Computed values

When alpha-Ga2O3 (R-3c) is calculated with B3LYP, the calculated energy band gap is 4.62 eV. In experiments on it, the band gap is 5.1 eV (α, corundum).

We ran HSE06 on tetragonal CuHgSe2 (I-42d, No. 122) and found that its calculated energy band gap is 0.00 eV.

When rhombohedral Sm3ErO6 (R-3, No. 148) is calculated with HSE06 (remark: 4f levels left out), the calculated energy band gap is 5.57 eV.

We ran an optimally tuned hybrid with spin-orbit coupling on orthorhombic Sr3Hf2O7 (Ccce, No. 68) and found that its calculated energy band gap is 6.53 eV.

When Mg(ClO4)2·2H2O (C2/m) is calculated with HSE06, the calculated energy band gap is 7.83 eV.

When monoclinic SrAu2Al3 (C2/m, No. 12) is calculated with r2SCAN, the calculated energy band gap is 0.00 eV.

When Al2MoO6 (P42/mnm) is calculated with DD-r2SCANH with spin-orbit coupling, the calculated energy band gap is 2.76 eV.

When tetragonal MgZnSe2 (P-4m2, No. 115) is calculated with an optimally tuned hybrid with spin-orbit coupling, the calculated energy band gap is 3.65 eV.

We ran HSE06 on orthorhombic Ca3Ga4O9 (Cmm2, No. 35) and found that its calculated energy band gap is 4.43 eV.

When ferberite (FeWO4) (P2/c) is calculated with HSE06, the calculated energy band gap is 2.06 eV.

We ran HSE06 on palmierite-type Ba3Nb2O8 (R-3m, No. 166) and found that its calculated energy band gap is 6.15 eV.

When rhombohedral La2SF4 (R-3m, No. 166) is calculated with HSE06, the calculated energy band gap is 4.84 eV.

When Sb3Te4 (R-3m) is calculated with r2SCAN+D4, the calculated energy band gap is 0.00 eV.

We ran HSE06 on cubic Na2MoO4 and found that its calculated energy band gap is 6.14 eV. As measured, it has an optical gap of 4.57 eV (absorption edge from [F(R)hv]^2 plot, UV-Vis diffuse reflectance).

When tetragonal Ag2BeSnTe4 (I-4, No. 82) is calculated with DD-r2SCANH with spin-orbit coupling, the calculated energy band gap is 0.91 eV.

We ran HSEsol on tetragonal MgHgSi2As4 (I-4, No. 82) and found that its calculated energy band gap is 1.57 eV.

When hexagonal LaMgHg (P-62m, No. 189) is calculated with r2SCAN+rVV10, the calculated energy band gap is 0.00 eV.

When cadmium dolomite (MgCd(CO3)2) is calculated with HSE06, the calculated energy band gap is 5.79 eV.

When monoclinic ZrMoO4 (P2/c, No. 13) is calculated with HSE06, the calculated energy band gap is 1.36 eV.

When rhombohedral Mg3Pd3Zn2 (R3m, No. 160) is calculated with r2SCAN, the calculated energy band gap is 0.00 eV.

When AgNiPd2O6 (C2/m) is calculated with r2SCAN, the calculated energy band gap is 0.45 eV.

When monoclinic Ag2SiS3 (P21/c, No. 14) is calculated with r2SCAN, the calculated energy band gap is 1.85 eV.

We ran HSE06 on orthorhombic Ba4PdTaO8 (Cmmm, No. 65) and found that its calculated energy band gap is 2.36 eV.

We ran HSE06 on orthorhombic CsTm2Cu3Se5 (Cmcm, No. 63) (remark: 4f levels left out) and found that its calculated energy band gap is 2.09 eV.

When monoclinic Ba5GeTa36O96 (C2, No. 5) is calculated with HSE06, the calculated energy band gap is 3.26 eV.

We ran r2SCAN on monoclinic MoPt5 (C2/m, No. 12) and found that its calculated energy band gap is 0.00 eV.

We ran HSE06 on monoclinic Tl2Zn3F8 (C2/m, No. 12) and found that its calculated energy band gap is 5.08 eV.

We ran HSE06 on bixbyite In2O3 (Ia-3, No. 206) and found that its calculated energy band gap is 2.60 eV. In the lab, it shows a band gap of 2.6 eV (298 K, indirect).

We ran G0W0 with spin-orbit coupling on monoclinic BaB2S4 (Cc, No. 9) and found that its calculated energy band gap is 4.26 eV.

We ran r2SCAN+rVV10 on orthorhombic Pr2Au5Zn5 (Cmmm, No. 65) (remark: 4f levels left out) and found that its calculated energy band gap is 0.00 eV.

We ran HSE06 on monoclinic Ta3O6N (Cm, No. 8) and found that its calculated energy band gap is 3.36 eV.

We ran HSE06 on monoclinic Al2Si2O7 (P21/c, No. 14) and found that its calculated energy band gap is 7.14 eV.